{"formula": "C₉H₆CrO₃", "sg": "P2₁/m, #11", "case": "at 2 gigapascals", "xc": "HSE06+D3", "average electron effective mass [m_0]": 2.18}
{"formula": "C₆H₄ClN₃", "sg": "Fdd2, #43", "xc": "TASK", "remark": "doubtful", "average electron effective mass [m_0]": 2.33}
{"formula": "Rb₃TaSeTe₃", "sg": "Cmc2₁, #36", "case": "40% unlike-species pairs, Cm ordering", "xc": "DFT-PBEsol", "average electron effective mass [m_0]": 0.92}
{"formula": "FrKNaBi", "sg": "P-3m1, #164", "xc": "DFT-r2SCAN", "remark": "doubtful: the gap is so narrow that the bands may be inverted", "average electron effective mass [m_0]": 0.08}